First-principles data

| compound | system | functional | remark | closest O-W approach [Å] | average net Bader charge per O solute atom [e] | average Voronoi volume of the O solute atoms [Å^3] |
|---|---|---|---|---|---|---|
| O at the asymmetric 52.2° grain boundary (3 -4 0)/(2 -11 10) (Σ75) in bcc W | lowest arrangement found, 2.66 solute atoms per nm² | r2SCAN | the solute changed the boundary's structure; a lower structure may exist | 2.02 | -1.23 | 11.7 |